Simulation summary

DFT-HSE06 run on NaAsSeS [Cc] finished: calculated band gap = 1.99 eV
DFT-HSE06 run on SnRb2Te5 [I4/mcm] finished: calculated band gap = 1.20 eV
HSE06+D3 run on MgB2O4FH [P21/c] finished: calculated band gap = 7.76 eV
DFT-HSE06 run on RbAsCl6 [R-3m] finished: calculated band gap = 1.67 eV